Computed values

* Ta4Nb4C7P [Imm2]: GGA-PBE average bond length from C to its 6 closest atoms 2.299 Å
* Hf3CN2 [Immm]: GGA-PBE average bond length from C to its 6 closest atoms 2.273 Å